First-principles data

At the r2SCAN+D4 level, CuHgAlCl6 (space group C2) shows a mass per unit volume of 3.62 g/cm^3 and an E_hull (compound itself excluded from the hull) of 29 meV atom⁻¹.
At the HSE06 hybrid DFT level, TlKO (space group R3m, rhombohedral) shows a calculated Eg of 2.06 eV.
At the r2SCAN meta-GGA level, Cd2NiCa (space group Cmcm, orthorhombic) shows an average volume per atom of 20.7 Å3/atom.
At the DFT (PBEsol) level, LuNb3H8 (space group Pm-3m) shows an ω_log of 13.9 meV, an intrinsic London penetration depth of 61 nm, an intrinsic coherence length ξ0 of 690 nm and a λ × mean-squared phonon energy of 752 meV².